| Compound | System | Theory | Remark | Minimum bond distance r_min(Al–Al) [Å] | Largest bond length d(Al–Al) [Å] | Al–C bond length to the adsorbate [Å] |
|---|---|---|---|---|---|---|
| pristine Al(111) | surface Al atom (bonded to 7 Al, and to C of the adsorbate; 0.3 Å above the adsorbate-free surface's top heavy atom) beside the adsorbed product of the step RuCp2 → Ru(C5H5)* + C5H5*, at a coverage of 0.91/nm² | r2SCAN+rVV10 | the product may have lower forms | 2.76 | 2.97 | 2.35 |